First-principles data

Crystal & Symmetry & Functional & Remark & Formation energy referenced to the Amm2 phases of PbSnSe$_3$ and SrSnSe$_3$ [meV/atom] \\
\hline
SrPb2Sn3Se9 & C2 & SG4 & doubtful: it includes the strain energy of another functional's geometry & 0.547 \\